the elementary step SiIN(CH3)2* + * → N(CH3)2* + SiI* on Si-terminated TiSi2(111) in the C54 phase was studied in rev-vdW-DF2, where its d(N–Si) at the transition state for the bond being cleaved equals 2.15 Å, its magnitude of the imaginary vibrational wavenumber at the saddle point, slab kept rigid equals 24 cm-1, its net charge on the adsorbate at the saddle point (Bader partitioning) equals -0.78 e and its zero-point energy correction to the forward activation energy equals -0.02 eV.
Within rev-vdW-DF2, SiN_ads → N_ads + Si_ads on the (211) surface of rhodium is found to have a d(N–Si) at the transition state for the bond being cleaved of 2.73 Å, a magnitude of the imaginary vibrational wavenumber at the saddle point, slab kept rigid of 172 cm-1, a net charge on the adsorbate at the saddle point (Bader partitioning) of 0.12 e and a zero-point energy correction to the forward activation energy of -0.03 eV.
Within rev-vdW-DF2, the elementary step SiClN(C(CH3)(NCH3))(CH3)* → SiCl* + Me-amd* on CoSi(100) with mixed Co/Si termination (Me-amd: N,N'-dimethylacetamidinate) is found to have a d(N–Si) at the transition state for the bond being cleaved of 2.33 Å, a magnitude of the imaginary vibrational wavenumber at the saddle point, slab kept rigid of 80 cm-1, a net charge on the adsorbate at the saddle point (Bader partitioning) of -0.36 e and a zero-point energy correction to the forward activation energy of -0.01 eV.
the fragmentation of adsorbed SiBrN(CH3)2 into N(CH3)2 and SiBr adspecies on Si-terminated t-WSi2(112) was studied in rev-vdW-DF2, where its d(N–Si) at the transition state for the bond being cleaved equals 2.50 Å, its magnitude of the imaginary vibrational wavenumber at the saddle point, slab kept rigid equals 42 cm-1, its net charge on the adsorbate at the saddle point (Bader partitioning) equals -0.76 e and its zero-point energy correction to the forward activation energy equals -0.04 eV.
Within rev-vdW-DF2, the dissociation of adsorbed SiH2N(CH3)2 into adsorbed N(CH3)2 and SiH2 on the Si-terminated NiSi2(111) surface is found to have a d(N–Si) at the transition state for the bond being cleaved of 2.97 Å, a magnitude of the imaginary vibrational wavenumber at the saddle point, slab kept rigid of 76 cm-1, a net charge on the adsorbate at the saddle point (Bader partitioning) of -0.45 e and a zero-point energy correction to the forward activation energy of -0.07 eV.
Within rev-vdW-DF2, the dissociation of adsorbed SiF3N(CH3)2 into adsorbed N(CH3)2 and SiF3 on the Si-terminated Mo3Si(110) surface (remark: DFT didn't follow the whole path) is found to have a d(N–Si) at the transition state for the bond being cleaved of 1.87 Å, a magnitude of the imaginary vibrational wavenumber at the saddle point, slab kept rigid of 70 cm-1, a net charge on the adsorbate at the saddle point (Bader partitioning) of -0.45 e and a zero-point energy correction to the forward activation energy of -0.01 eV.
the dissociation of adsorbed SiHN(CH3)2 into adsorbed N(CH3)2 and SiH on the Si-terminated TaSi2(10-12) surface was studied in rev-vdW-DF2, where its d(N–Si) at the transition state for the bond being cleaved equals 2.46 Å, its magnitude of the imaginary vibrational wavenumber at the saddle point, slab kept rigid equals 95 cm-1, its net charge on the adsorbate at the saddle point (Bader partitioning) equals -0.76 e and its zero-point energy correction to the forward activation energy equals -0.04 eV.
the dissociation of adsorbed SiH3N(CH3)2 into adsorbed N(CH3)2 and SiH3 on the Si-terminated Mo5Si3(110) surface was studied in rev-vdW-DF2 (remark: further bonds break past the saddle), where its d(N–Si) at the transition state for the bond being cleaved equals 2.43 Å, its magnitude of the imaginary vibrational wavenumber at the saddle point, slab kept rigid equals 101 cm-1, its net charge on the adsorbate at the saddle point (Bader partitioning) equals -0.67 e and its zero-point energy correction to the forward activation energy equals 0.01 eV.
*SiIN(C(CH3)(NCH3))(CH3) dissociation to *Me-amd + *SiI on the Si termination of RhSi(011) (MnP-type cell with b < a < c) (Me-amd: N,N'-dimethylacetamidinate) was studied in rev-vdW-DF2, where its d(N–Si) at the transition state for the bond being cleaved equals 2.59 Å, its magnitude of the imaginary vibrational wavenumber at the saddle point, slab kept rigid equals 45 cm-1, its net charge on the adsorbate at the saddle point (Bader partitioning) equals -0.39 e and its zero-point energy correction to the forward activation energy equals -0.05 eV.
Within rev-vdW-DF2, cleavage of SiFN(CH3)2* into N(CH3)2* and SiF* on δ-Ni2Si(100) terminated by Ni (axis convention b < a < c) is found to have a d(N–Si) at the transition state for the bond being cleaved of 2.54 Å, a magnitude of the imaginary vibrational wavenumber at the saddle point, slab kept rigid of 115 cm-1, a net charge on the adsorbate at the saddle point (Bader partitioning) of -0.18 e and a zero-point energy correction to the forward activation energy of -0.05 eV.
Within rev-vdW-DF2, SiN_ads → N_ads + Si_ads on the (110) surface of molybdenum is found to have a d(N–Si) at the transition state for the bond being cleaved of 2.44 Å, a magnitude of the imaginary vibrational wavenumber at the saddle point, slab kept rigid of 137 cm-1, a net charge on the adsorbate at the saddle point (Bader partitioning) of -1.25 e and a zero-point energy correction to the forward activation energy of -0.03 eV.
the elementary step SiBrN(CH3)2* → N(CH3)2* + SiBr* over the Si termination of hexagonal MoSi2(10-11) was studied in rev-vdW-DF2 (remark: the saddle has no imaginary mode on a rigid slab; the surface itself rearranges), where its d(N–Si) at the transition state for the bond being cleaved equals 2.76 Å, its net charge on the adsorbate at the saddle point (Bader partitioning) equals -0.73 e and its zero-point energy correction to the forward activation energy equals -0.03 eV.
Within rev-vdW-DF2, the reaction SiIN(C(CH3)(NCH3))(CH3)* → Me-amd* + SiI* on Si-terminated IrSi(011) (axes b < a < c) (Me-amd: N,N'-dimethylacetamidinate) is found to have a d(N–Si) at the transition state for the bond being cleaved of 2.44 Å, a magnitude of the imaginary vibrational wavenumber at the saddle point, slab kept rigid of 81 cm-1, a net charge on the adsorbate at the saddle point (Bader partitioning) of -0.14 e and a zero-point energy correction to the forward activation energy of -0.06 eV.
the reaction SiN(CH3)2* → N(CH3)2* + Si* on Si-terminated ZrSi2(021) (axes c < a < b) was studied in rev-vdW-DF2, where its d(N–Si) at the transition state for the bond being cleaved equals 2.31 Å, its magnitude of the imaginary vibrational wavenumber at the saddle point, slab kept rigid equals 69 cm-1, its net charge on the adsorbate at the saddle point (Bader partitioning) equals -0.76 e and its zero-point energy correction to the forward activation energy equals -0.02 eV.
Within rev-vdW-DF2, the surface reaction SiN(ads) → N(ads) + Si(ads) on Al-terminated Al3Ta(110) is found to have a d(N–Si) at the transition state for the bond being cleaved of 2.59 Å, a magnitude of the imaginary vibrational wavenumber at the saddle point, slab kept rigid of 120 cm-1, a net charge on the adsorbate at the saddle point (Bader partitioning) of -2.99 e and a zero-point energy correction to the forward activation energy of -0.02 eV.
the reaction SiHN(C(CH3)(NCH(CH3)2))(CH(CH3)2)* → iPr-amd* + SiH* on Cu(111) (iPr-amd: N,N'-diisopropylacetamidinate) was studied in rev-vdW-DF2, where its d(N–Si) at the transition state for the bond being cleaved equals 2.70 Å, its magnitude of the imaginary vibrational wavenumber at the saddle point, slab kept rigid equals 86 cm-1, its net charge on the adsorbate at the saddle point (Bader partitioning) equals -0.13 e and its zero-point energy correction to the forward activation energy equals -0.07 eV.
Within rev-vdW-DF2, the reaction SiI2N(C(CH3)(NCH(CH3)2))(CH(CH3)2)* → iPr-amd* + SiI2* on Ni/Si-terminated NiSi(111) (iPr-amd: N,N'-diisopropylacetamidinate) (remark: close to its periodic image, so may depend on the cell's size; further bonds break past the saddle) is found to have a d(N–Si) at the transition state for the bond being cleaved of 2.41 Å, a magnitude of the imaginary vibrational wavenumber at the saddle point, slab kept rigid of 173 cm-1, a net charge on the adsorbate at the saddle point (Bader partitioning) of -0.79 e and a zero-point energy correction to the forward activation energy of -0.04 eV.
the splitting of surface-bound SiI3N(C(CH3)(NCH(CH3)2))(CH(CH3)2) into surface-bound SiI3 and N,N'-diisopropylacetamidinate fragments on the Si-terminated (111) face of CoSi2 (iPr-amd: N,N'-diisopropylacetamidinate) was studied in rev-vdW-DF2, where its d(N–Si) at the transition state for the bond being cleaved equals 2.97 Å, its magnitude of the imaginary vibrational wavenumber at the saddle point, slab kept rigid equals 83 cm-1, its net charge on the adsorbate at the saddle point (Bader partitioning) equals -0.69 e and its zero-point energy correction to the forward activation energy equals -0.06 eV.
the reaction SiN* → N* + Si* on Ir(111) was studied in rev-vdW-DF2, where its d(N–Si) at the transition state for the bond being cleaved equals 2.28 Å, its magnitude of the imaginary vibrational wavenumber at the saddle point, slab kept rigid equals 154 cm-1, its net charge on the adsorbate at the saddle point (Bader partitioning) equals 0.12 e and its zero-point energy correction to the forward activation energy equals -0.01 eV.
cleavage of SiH3N(CH3)2* into N(CH3)2* and SiH3* on PtSi(011) terminated by Si (axis convention b < a < c) was studied in rev-vdW-DF2, where its d(N–Si) at the transition state for the bond being cleaved equals 2.02 Å, its magnitude of the imaginary vibrational wavenumber at the saddle point, slab kept rigid equals 162 cm-1, its net charge on the adsorbate at the saddle point (Bader partitioning) equals -0.22 e and its zero-point energy correction to the forward activation energy equals -0.05 eV.
the dissociation of adsorbed SiFN(CH3)2 into adsorbed N(CH3)2 and adsorbed SiF on the Ru/Si-terminated (110) surface of CsCl-type RuSi was studied in rev-vdW-DF2, where its d(N–Si) at the transition state for the bond being cleaved equals 3.12 Å, its magnitude of the imaginary vibrational wavenumber at the saddle point, slab kept rigid equals 16 cm-1, its net charge on the adsorbate at the saddle point (Bader partitioning) equals -0.25 e and its zero-point energy correction to the forward activation energy equals -0.05 eV.
bond cleavage in SiBr3N(CH3)2* to yield N(CH3)2* and SiBr3* on the Si-terminated TiSi(210) slab (bulk cell with b < c < a) was studied in rev-vdW-DF2, where its d(N–Si) at the transition state for the bond being cleaved equals 2.05 Å, its magnitude of the imaginary vibrational wavenumber at the saddle point, slab kept rigid equals 122 cm-1, its net charge on the adsorbate at the saddle point (Bader partitioning) equals -0.89 e and its zero-point energy correction to the forward activation energy equals -0.06 eV.